Computed values

- reaction Rh(hfac)(CO)2* → Rh(CO)2* + hfac* on Rh(111) precovered with 5.7 CO per nm², 1.57 nm² cell, hfac: hexafluoroacetylacetonate: rev-vdW-DF2 (remark: the barrier may be too high, as the path starts above the reactants' lowest state) stretched Rh-O bond length in the TS geometry (bond breaking) 2.82 Å, ν‡ (magnitude of the imaginary frequency, fixed slab) 58 cm-1, q_Bader(ads) at the TS -1.09 e, ΔE_ZPE‡ for the forward reaction -0.03 eV